Simulation summary

Formula, Space group, Case, Functional, Remark, Result
MgTaNbO6, P-421m, -1.6% uniaxial strain along [001], r²SCAN, -, volume 11.3 Å³ per atom
SrLa3As3S, P-6m2, -, RPBE, -, computed band gap 0.67 eV
Zr4CN3, Pmmm, at 3 GPa, PET-OMat-S (machine-learned potential), -, volume 12.2 Å³ per atom
CdHg2Zn3O6 (cadmium mercury zinc oxide), Cm, +3% biaxial (100) strain at constant perpendicular cell length, PET-OMat-S (machine-learned potential), -, "energy relative to the unstrained cell 15.39 meV/atom; mean in-plane stress, positive in tension 5.208 GPa"
ZrSeS, P2_13, -, GGA-PBEsol, -, energy of formation -1.17 eV per atom
rock-salt ScN, -, -, GGA-PBE, -, shear modulus (Hill average) 155.0 GPa; Young's modulus (Hill average) 369.2 GPa; elastic constant C11 386.8 GPa; elastic constant C12 104.9 GPa; elastic constant C44 165.2 GPa; Poisson's ratio (Hill average) 0.191
MnPtCoPd, P4mm, -, GGA-PBEsol, not the ground state, "Drude plasma energy (along c) 4.997 eV; resistivity times mean free path, ρλ (mean over directions) 8.815 10⁻¹⁶ Ω m²; resistivity times mean free path, ρλ (in the basal plane) 7.407 10⁻¹⁶ Ω m²; resistivity times mean free path, ρλ (along c) 14.22 10⁻¹⁶ Ω m²"
GaNbC2 (gallium niobium carbide), P6_3mc, +3% (11-20) biaxial strain, MACE-MPA-0 (machine-learned potential), doubtful: it relaxed to a cell whose proportions differ from the given one's by over 8%, volume 13.3 Å³ per atom